r2SCAN + SOC predicts that P$_4$O$_7$ (P2$_1$/c, #14) has a valence spin splitting of 0.00 meV, a valence spin splitting coefficient α of 0.00 eV Å, a conduction spin splitting of 0.00 meV and a conduction spin splitting coefficient α of 0.00 eV Å. r2SCAN+rVV10 predicts that Ba$_2$HOAt (C2/m, #12) has a distance to the next valence band of 0.12 eV.